Relaxed structures from a DFT study of N on As's site in Ga3AlAs4 (P-43m)

They can include metastable forms and reference structures, such as a clean host or a free molecule. Learned potentials proposed many of the starting structures, and made any amorphous part.

A periodic cell (Al6As23Ga18N), relaxed in r2SCAN with forces of up to 0.16 eV/Å left:
48
Lattice="-5.6712 -5.6712 5.6712 -5.6712 5.6712 5.6712 -5.6712 0 -11.3425" pbc="T T T"
As -7.003 -1.327 -9.935
Ga -8.488 -0.063 -8.443
As -7.018 1.415 -7.142
As -9.931 -1.504 -7.007
Al -11.341 -0.005 -5.67
Al -5.712 -0.046 -5.665
Ga -8.479 2.85 -5.717
Ga -8.727 -3.069 -5.463
Al -11.08 -5.406 -5.402
N -9.944 -4.286 -4.282
As -12.684 -1.496 -4.257
As -7.168 -1.504 -4.269
As -9.923 1.427 -4.257
As -4.281 1.41 -4.234
Ga -11.131 -3.07 -3.065
Ga -14.141 -0.058 -2.84
Ga -8.505 -0.012 -2.844
Ga -2.808 0.017 -2.785
Ga -11.379 2.851 -2.812
As -7.161 -4.269 -1.507
As -9.93 -1.509 -1.51
As -9.93 4.337 -1.495
As -4.259 -1.411 -1.411
As -12.828 1.416 -1.373
As -7.087 1.421 -1.424
As -15.609 -1.318 -1.326
Al -11.353 -0.051 -0.078
Ga -8.517 -2.859 -0.018
Al -5.665 0.02 0.028
Ga -8.498 2.894 -0.05
As -9.93 1.419 1.343
As -7.087 -1.439 1.41
As -12.827 -1.343 1.4
As -7.08 4.294 1.414
As -4.244 1.422 1.487
Ga -14.397 0.207 2.603
Ga -5.669 -2.861 2.845
Ga -11.383 -2.788 2.825
Ga -8.508 0.016 2.803
Ga -11.345 2.826 2.819
Ga -5.67 2.898 2.883
As -9.92 -1.411 4.246
As -7.002 -4.277 4.345
As -7.084 1.425 4.253
Al -11.357 0.027 5.622
Ga -8.498 -2.851 5.672
Ga -8.458 2.887 5.674
As -9.888 1.417 7.069

A periodic cell (Al6As23Ga18N, charge +2), relaxed in r2SCAN with forces of up to 0.10 eV/Å left:
48
Lattice="-5.6712 -5.6712 5.6712 -5.6712 5.6712 5.6712 -5.6712 0 -11.3425" pbc="T T T"
Al -5.568 0.07 -10.883
As -7.228 1.453 -7.039
Ga -8.182 -2.542 -5.997
Al -5.697 0.175 -5.689
Ga -8.569 2.912 -5.662
Al -11.361 -0.019 -5.604
As -7.001 -1.372 -4.279
As -9.925 1.44 -4.255
As -12.658 -1.554 -4.193
N -10.366 -4.956 -3.585
Ga -11.434 2.887 -3
Ga -11.263 -3.226 -2.859
Ga -8.528 -0.012 -2.866
Ga -14.148 -0.078 -2.835
Ga -2.779 0.027 -2.726
As -10.301 4.896 -2.07
As -7.059 -4.199 -1.478
As -9.887 -1.567 -1.548
As -12.68 1.396 -1.479
As -7.038 1.393 -1.481
As -4.246 -1.413 -1.425
As -15.631 -1.26 -1.259
Al -11.251 -0.078 -0.13
Ga -8.459 -2.815 -0.007
Al -5.636 -0.001 0.035
Ga -8.18 2.567 0.273
As -12.719 -1.373 1.33
As -9.853 -4.227 1.438
As -7.033 -1.453 1.435
As -1.587 -1.432 1.356
As -9.921 1.358 1.382
As -4.278 1.483 1.462
As -7.052 4.312 1.462
Ga -14.057 0.206 2.604
Ga -11.303 -2.78 2.807
Ga -8.448 -0.037 2.847
Ga -2.901 0.004 2.84
Ga -11.279 2.85 2.803
Ga -5.669 -2.94 2.865
Ga -5.641 2.908 2.958
As -9.892 -1.423 4.259
As -4.319 -1.432 4.26
As -7.073 1.406 4.278
As -6.984 -4.286 4.433
Al -11.335 -0.011 5.612
Ga -8.577 2.775 5.622
Ga -8.482 -2.83 5.693
As -9.916 1.352 7.082

A periodic cell (Al6As23Ga18N, charge -2), relaxed in r2SCAN with forces of up to 0.25 eV/Å left:
48
Lattice="-5.6712 -5.6712 5.6712 -5.6712 5.6712 5.6712 -5.6712 0 -11.3425" pbc="T T T"
As -6.999 -1.334 -9.929
Ga -8.462 -0.054 -8.404
As -6.996 1.449 -7.156
As -9.921 -1.505 -6.971
Al -5.737 -0.033 -5.684
Ga -8.459 2.793 -5.735
Ga -8.69 -3.164 -5.491
N -9.656 -4.628 -4.525
As -7.194 -1.506 -4.275
As -12.788 -1.399 -4.195
As -9.935 1.411 -4.25
As -4.245 1.375 -4.233
Ga -11.005 -3.055 -3.262
Ga -5.695 -2.801 -2.824
Ga -8.546 -0.042 -2.81
Ga -2.773 0.019 -2.765
Ga -11.37 2.831 -2.82
Ga -5.671 2.829 -2.845
As -7.187 -4.268 -1.523
As -9.923 4.33 -1.501
As -9.981 -1.457 -1.433
As -15.59 -1.393 -1.395
As -4.257 -1.394 -1.394
As -12.797 1.405 -1.409
As -7.091 1.412 -1.42
Ga -8.55 -2.831 -0.028
Al -11.328 -0.017 -0.041
Al -5.68 0.015 0.034
Ga -8.504 2.902 -0.049
Al -16.661 0.144 0.197
As -12.74 -1.438 1.376
As -7.127 -1.407 1.427
As -9.952 1.478 1.389
As -7.065 4.276 1.416
As -4.236 1.386 1.462
Ga -14.3 0.074 2.516
Ga -8.543 0.047 2.823
Ga -5.714 -2.794 2.877
Ga -5.644 2.848 2.852
As -9.938 -1.413 4.26
As -7.086 1.432 4.257
As -6.981 -4.267 4.382
Al -11.384 0.053 5.619
Ga -8.48 -2.812 5.713
Al -5.717 -0.025 5.711
Ga -8.461 2.895 5.689
As -9.98 1.506 7.068
Ga -8.551 0.022 8.457

A periodic cell (Al12As47Ga36N), relaxed in r2SCAN:
96
Lattice="5.6712 11.3425 5.6712 5.6712 5.6712 -11.3425 -5.6712 11.3425 -5.6712" pbc="T T T"
Al 0.261 17.27 -16.751
Ga 2.616 17.217 -14.396
As 1.41 15.659 -12.83
As 4.263 24.103 -12.748
Al 5.658 11.33 -11.353
Ga 2.826 14.211 -11.374
Al -0.012 16.998 -11.353
Ga 2.84 19.844 -11.353
As 4.323 9.846 -9.934
As 1.418 12.755 -9.916
As -1.426 15.584 -9.918
As 4.247 15.603 -9.928
As 1.409 18.419 -9.939
As 4.255 21.261 -9.931
As 7.087 24.114 -9.924
Ga 5.881 8.284 -8.725
Ga 2.885 11.302 -8.515
Ga -0.037 14.164 -8.457
Ga 5.683 14.182 -8.515
Ga 2.821 17.011 -8.503
Ga 0.002 19.836 -8.508
Ga 5.671 19.837 -8.512
Ga 2.835 22.679 -8.514
Ga 8.495 22.676 -8.516
Ga 5.655 25.53 -8.505
As 4.321 7.076 -7.164
As 7.092 9.842 -7.171
As 1.425 9.911 -7.099
As 4.268 12.756 -7.096
As 1.403 15.595 -7.069
As 7.091 15.606 -7.078
As 4.247 18.424 -7.086
As 1.41 21.266 -7.088
As 7.082 21.259 -7.085
As 4.252 24.095 -7.087
As -1.493 12.743 -7.018
As 10.01 18.41 -7.001
Ga 2.884 8.493 -5.705
Al -0.007 11.325 -5.683
Al 5.694 11.302 -5.726
Ga 2.834 14.166 -5.669
Ga 8.562 14.228 -5.671
Al 5.672 17.02 -5.666
Ga 2.809 19.826 -5.667
Ga 8.521 19.84 -5.685
Al 5.667 22.678 -5.665
Al -0.054 16.974 -5.648
Ga -3.056 13.954 -5.462
As 1.424 7.085 -4.251
As 4.273 9.924 -4.265
As -1.489 9.991 -4.261
N -4.279 12.731 -4.279
As 1.403 12.749 -4.261
As 7.117 12.754 -4.296
As -1.501 15.513 -4.252
As 4.255 15.596 -4.26
As 10.017 15.681 -4.27
As 7.1 18.426 -4.253
As 4.239 21.255 -4.257
As 1.374 18.425 -4.223
Ga 2.837 11.34 -2.85
Ga 5.674 14.155 -2.862
Ga 2.827 5.63 -2.787
Ga -0.034 8.542 -2.846
Ga -0.011 14.175 -2.832
Ga -2.831 17.009 -2.831
Ga 2.828 17.008 -2.835
Ga 8.521 16.991 -2.839
Ga 5.668 19.838 -2.845
Ga -0.001 19.899 -2.779
Ga 2.829 22.664 -2.82
As -1.494 12.751 -1.494
As -1.428 7.089 -1.428
As 4.245 7.084 -1.402
As 1.412 9.931 -1.423
As 4.254 12.753 -1.424
As 1.411 15.589 -1.415
As 7.083 15.582 -1.429
As 4.253 18.423 -1.415
As 1.405 4.177 -1.346
As 1.399 21.353 -1.323
Ga 2.827 8.511 0.013
Al -0.038 11.345 -0.037
Al 5.675 11.347 0
Ga 2.83 14.165 0.001
Ga 8.496 14.166 0.001
Al 0.008 17.013 0.009
Al 5.676 17.006 -0.001
Ga 2.835 19.859 -0.013
As 1.41 7.075 1.411
As 4.264 9.934 1.421
As 1.419 12.736 1.421
As 7.084 12.753 1.431
As 4.255 15.588 1.414
Ga 2.878 11.338 2.879
Ga 5.655 14.169 2.852

A periodic cell (Al6As23Ga18N), relaxed in HSE06 with forces of up to 0.14 eV/Å left:
48
Lattice="-5.6712 -5.6712 5.6712 -5.6712 5.6712 5.6712 -5.6712 0 -11.3425" pbc="T T T"
As -7.003 -1.327 -9.935
Ga -8.488 -0.063 -8.443
As -7.018 1.415 -7.142
As -9.931 -1.504 -7.007
Al -11.341 -0.005 -5.67
Al -5.712 -0.046 -5.665
Ga -8.479 2.85 -5.717
Ga -8.727 -3.069 -5.463
Al -11.08 -5.406 -5.402
N -9.944 -4.286 -4.282
As -12.684 -1.496 -4.257
As -7.168 -1.504 -4.269
As -9.923 1.427 -4.257
As -4.281 1.41 -4.234
Ga -11.131 -3.07 -3.065
Ga -14.141 -0.058 -2.84
Ga -8.505 -0.012 -2.844
Ga -2.808 0.017 -2.785
Ga -11.379 2.851 -2.812
As -7.161 -4.269 -1.507
As -9.93 -1.509 -1.51
As -9.93 4.337 -1.495
As -4.259 -1.411 -1.411
As -12.828 1.416 -1.373
As -7.087 1.421 -1.424
As -15.609 -1.318 -1.326
Al -11.353 -0.051 -0.078
Ga -8.517 -2.859 -0.018
Al -5.665 0.02 0.028
Ga -8.498 2.894 -0.05
As -9.93 1.419 1.343
As -7.087 -1.439 1.41
As -12.827 -1.343 1.4
As -7.08 4.294 1.414
As -4.244 1.422 1.487
Ga -14.397 0.207 2.603
Ga -5.669 -2.861 2.845
Ga -11.383 -2.788 2.825
Ga -8.508 0.016 2.803
Ga -11.345 2.826 2.819
Ga -5.67 2.898 2.883
As -9.92 -1.411 4.246
As -7.002 -4.277 4.345
As -7.084 1.425 4.253
Al -11.357 0.027 5.622
Ga -8.498 -2.851 5.672
Ga -8.458 2.887 5.674
As -9.888 1.417 7.069

A periodic cell (Al6As23Ga18N, charge +2), relaxed in HSE06 with forces of up to 0.13 eV/Å left:
48
Lattice="-5.6712 -5.6712 5.6712 -5.6712 5.6712 5.6712 -5.6712 0 -11.3425" pbc="T T T"
Al -5.565 0.069 -10.876
As -7.232 1.455 -7.046
Ga -8.175 -2.529 -6.007
Al -5.705 0.182 -5.69
Ga -8.573 2.928 -5.68
Al -11.365 -0.019 -5.594
As -6.999 -1.368 -4.275
As -9.916 1.449 -4.268
As -12.654 -1.564 -4.189
N -10.361 -4.952 -3.581
Ga -11.438 2.877 -3.007
Ga -11.258 -3.226 -2.858
Ga -8.536 -0.012 -2.87
Ga -14.148 -0.084 -2.842
Ga -2.778 0.035 -2.719
As -10.321 4.899 -2.077
As -7.065 -4.195 -1.473
As -9.887 -1.569 -1.548
As -12.682 1.389 -1.478
As -7.035 1.388 -1.492
As -4.246 -1.411 -1.419
As -15.649 -1.244 -1.271
Al -11.251 -0.084 -0.129
Ga -8.464 -2.812 -0.001
Al -5.637 0.005 0.034
Ga -8.151 2.539 0.301
As -12.721 -1.373 1.333
As -9.856 -4.236 1.438
As -7.03 -1.448 1.431
As -1.586 -1.432 1.353
As -9.928 1.352 1.387
As -4.276 1.483 1.458
As -7.049 4.324 1.466
Ga -14.06 0.202 2.613
Ga -11.297 -2.778 2.806
Ga -8.447 -0.038 2.847
Ga -2.904 0.003 2.839
Ga -11.28 2.851 2.807
Ga -5.673 -2.938 2.863
Ga -5.64 2.906 2.954
As -9.889 -1.423 4.262
As -4.33 -1.427 4.263
As -7.066 1.4 4.276
As -6.967 -4.296 4.438
Al -11.333 -0.006 5.61
Ga -8.574 2.769 5.623
Ga -8.475 -2.836 5.69
As -9.92 1.35 7.086

A periodic cell (Al6As23Ga18N, charge -2), relaxed in HSE06 with forces of up to 0.35 eV/Å left:
48
Lattice="-5.6712 -5.6712 5.6712 -5.6712 5.6712 5.6712 -5.6712 0 -11.3425" pbc="T T T"
As -6.995 -1.331 -9.928
Ga -8.448 -0.052 -8.387
As -6.986 1.474 -7.161
As -9.917 -1.512 -6.968
Al -5.757 -0.032 -5.69
Ga -8.462 2.786 -5.732
Ga -8.689 -3.173 -5.491
N -9.64 -4.646 -4.536
As -7.197 -1.515 -4.274
As -4.252 1.375 -4.256
As -12.803 -1.386 -4.182
As -9.94 1.404 -4.247
Ga -10.996 -3.043 -3.28
Ga -5.702 -2.8 -2.81
Ga -8.551 -0.051 -2.807
Ga -2.782 0.03 -2.771
Ga -11.364 2.836 -2.816
Ga -5.664 2.824 -2.845
As -7.191 -4.278 -1.515
As -9.925 4.344 -1.498
As -9.998 -1.451 -1.426
As -15.593 -1.41 -1.403
As -4.254 -1.387 -1.389
As -12.793 1.414 -1.41
As -7.095 1.411 -1.425
Ga -8.511 2.901 -0.053
Ga -8.551 -2.821 -0.034
Al -11.332 -0.008 -0.036
Al -5.676 0.028 0.037
Al -16.651 0.132 0.192
As -12.731 -1.451 1.372
As -7.119 -1.404 1.426
As -9.961 1.489 1.392
As -7.074 4.284 1.41
As -4.218 1.381 1.473
Ga -14.293 0.066 2.508
Ga -8.544 0.05 2.815
Ga -5.655 2.843 2.841
Ga -5.717 -2.798 2.885
As -9.928 -1.415 4.257
As -7.083 1.423 4.258
As -6.982 -4.279 4.388
Al -11.378 0.05 5.617
Ga -8.475 -2.811 5.717
Al -5.718 -0.036 5.715
Ga -8.456 2.895 5.69
As -9.983 1.51 7.067
Ga -8.561 0.034 8.47

A periodic cell (Al6As23Ga18N), relaxed in DD-RSH-CAM with forces of up to 0.17 eV/Å left:
48
Lattice="-5.6712 -5.6712 5.6712 -5.6712 5.6712 5.6712 -5.6712 0 -11.3425" pbc="T T T"
As -6.998 -1.323 -9.94
Ga -8.488 -0.064 -8.444
As -7.014 1.411 -7.138
As -9.936 -1.499 -7.002
Al -11.342 -0.003 -5.669
Al -5.712 -0.045 -5.664
Ga -8.479 2.85 -5.717
Ga -8.727 -3.069 -5.464
Al -11.08 -5.405 -5.402
N -9.948 -4.29 -4.285
As -12.68 -1.492 -4.262
As -7.163 -1.5 -4.274
As -9.926 1.423 -4.26
As -4.284 1.406 -4.237
Ga -11.131 -3.07 -3.065
Ga -14.141 -0.059 -2.841
Ga -8.506 -0.013 -2.844
Ga -2.808 0.016 -2.786
Ga -11.379 2.851 -2.812
As -9.934 -1.504 -1.504
As -9.935 4.342 -1.49
As -4.264 -1.406 -1.406
As -12.824 1.412 -1.369
As -7.083 1.417 -1.42
As -15.614 -1.314 -1.321
Al -11.353 -0.05 -0.077
Ga -8.498 2.893 -0.05
Ga -8.517 -2.859 -0.018
Al -5.666 0.021 0.028
As -9.934 1.415 1.339
As -7.082 -1.435 1.405
As -12.822 -1.339 1.395
As -7.076 4.298 1.409
As -4.247 1.418 1.484
Ga -14.397 0.206 2.603
Ga -5.668 -2.861 2.845
Ga -11.383 -2.788 2.825
Ga -8.508 0.015 2.803
Ga -11.345 2.826 2.819
Ga -5.67 2.898 2.883
As -12.828 1.398 4.168
As -6.998 -4.281 4.349
As -9.925 -1.406 4.251
As -7.079 1.421 4.256
Al -11.357 0.028 5.623
Ga -8.498 -2.852 5.672
Ga -8.458 2.886 5.674
As -9.892 1.413 7.066

A periodic cell (Al6As23Ga18N, charge +2), relaxed in DD-RSH-CAM with forces of up to 0.17 eV/Å left:
48
Lattice="-5.6712 -5.6712 5.6712 -5.6712 5.6712 5.6712 -5.6712 0 -11.3425" pbc="T T T"
Al -5.558 0.071 -10.866
As -7.228 1.455 -7.046
Ga -8.189 -2.543 -5.991
Al -5.701 0.179 -5.692
Ga -8.575 2.931 -5.682
Al -11.366 -0.019 -5.591
As -6.995 -1.366 -4.277
As -9.918 1.446 -4.268
As -12.647 -1.565 -4.187
N -10.354 -4.955 -3.582
Ga -11.436 2.874 -2.996
Ga -11.251 -3.231 -2.865
Ga -8.535 -0.014 -2.871
Ga -14.147 -0.088 -2.843
Ga -2.774 0.039 -2.713
As -10.317 4.904 -2.077
As -9.889 -1.572 -1.553
As -7.064 -4.195 -1.468
As -12.685 1.381 -1.468
As -7.034 1.386 -1.494
As -4.248 -1.407 -1.416
As -15.655 -1.232 -1.265
Al -11.247 -0.089 -0.134
Ga -8.465 -2.81 0.001
Al -5.637 0.009 0.033
Ga -8.17 2.559 0.276
As -12.716 -1.372 1.327
As -9.857 -4.241 1.438
As -7.025 -1.444 1.43
As -1.582 -1.431 1.353
As -9.934 1.353 1.374
As -4.28 1.483 1.459
As -7.054 4.331 1.459
Ga -14.054 0.208 2.605
Ga -11.298 -2.778 2.805
Ga -8.45 -0.035 2.843
Ga -2.908 -0.002 2.843
Ga -11.278 2.85 2.806
Ga -5.675 -2.943 2.863
Ga -5.642 2.915 2.954
As -9.891 -1.42 4.264
As -4.339 -1.431 4.272
As -7.061 1.396 4.276
As -6.957 -4.302 4.45
Al -11.336 -0.006 5.607
Ga -8.573 2.767 5.621
Ga -8.474 -2.836 5.69
As -9.922 1.344 7.083

A periodic cell (Al6As23Ga18N, charge -2), relaxed in DD-RSH-CAM with forces of up to 0.26 eV/Å left:
48
Lattice="-5.6712 -5.6712 5.6712 -5.6712 5.6712 5.6712 -5.6712 0 -11.3425" pbc="T T T"
As -6.991 -1.328 -9.934
Ga -8.443 -0.05 -8.389
As -6.969 1.48 -7.17
As -9.91 -1.509 -6.969
Al -5.753 -0.03 -5.692
Ga -8.456 2.792 -5.739
Ga -8.704 -3.171 -5.48
N -9.66 -4.637 -4.523
As -7.195 -1.514 -4.288
As -9.936 1.403 -4.256
As -4.254 1.371 -4.259
As -12.793 -1.393 -4.18
Ga -10.993 -3.036 -3.278
Ga -5.704 -2.799 -2.814
Ga -8.551 -0.057 -2.812
Ga -2.78 0.031 -2.77
Ga -11.362 2.836 -2.817
Ga -5.663 2.823 -2.844
As -7.191 -4.284 -1.518
As -9.925 4.347 -1.495
As -10.009 -1.457 -1.43
As -15.602 -1.402 -1.394
As -4.258 -1.386 -1.388
As -12.796 1.423 -1.401
As -7.096 1.406 -1.425
Ga -8.51 2.902 -0.054
Ga -8.551 -2.825 -0.037
Al -11.339 -0.011 -0.039
Al -5.676 0.029 0.035
Al -16.654 0.139 0.203
As -12.732 -1.445 1.378
As -7.118 -1.404 1.421
As -9.966 1.486 1.384
As -7.07 4.285 1.409
As -4.22 1.378 1.471
Ga -14.304 0.07 2.509
Ga -8.547 0.051 2.813
Ga -5.653 2.842 2.843
Ga -5.715 -2.8 2.886
As -9.929 -1.413 4.262
As -7.079 1.416 4.261
As -6.974 -4.287 4.394
Al -11.379 0.052 5.617
Ga -8.473 -2.817 5.715
Al -5.712 -0.041 5.714
Ga -8.455 2.893 5.689
As -9.98 1.502 7.067
Ga -8.556 0.03 8.479
